{"compound": "Hf2Ti3C4", "space_group": "C2/m", "method": "r²SCAN", "D(E) averaged from about 0.4 eV below to about 0.4 eV above E_F [states/eV per atom]": 0.257}
{"compound": "Sr-Ca-Zn compound SrCa2Zn2", "system": "(100) film, ≈9-Å-thick layer, indices in the ordered crystal's lattice basis", "method": "GGA-PBEsol", "length of lattice vector a [angstrom]": 4.229, "cell parameter along the b axis [angstrom]": 16.27, "nearest-neighbor distance averaged over all atoms [angstrom]": 2.915, "thickness between the outermost atoms [angstrom]": 6.967}